At the DFT (LDA) level, a nanosheet of chromium sulfide chloride (two monolayers stacked with a 180° twist, chlorine above chromium) (remark: doubtful) shows an electron affinity (EA) of 5.7 eV.